BEEF-vdW run on YLu2Sc3Pd6 [Immm, no. 71], under uniaxial strain of +1% in the [001] direction finished: theoretical band gap = 0.00 eV
LDA run on fcc Ar finished: strong-absorption onset (α = 10 μm⁻¹) = 8.714 eV, reflectance (589 nm) = 2.312 %, refractive index n (λ = 589 nm) = 1.359, extinction coefficient k at 589 nm = 0.000, refractive index n (λ = 193 nm) = 1.444, extinction coefficient k at 193 nm = 0.000; vs experimental value: refractive index = 1.291 (solid, at 589 nm, 20 K)
rSCAN run on Sr2CN2F2 [P-3m1, no. 164] finished: theoretical band gap = 4.14 eV
r²SCAN run on Cd2Mn2SSe3 [P1, no. 1], under uniaxial strain of +1.2% in the [001] direction finished: magnetic moment = 0.00 μB/atom